Computed values

* RbAlSbH [R3m, rhombohedral]: PET-MAD-S 1.6 (machine-learned potential) volume 27.5 Å³ per atom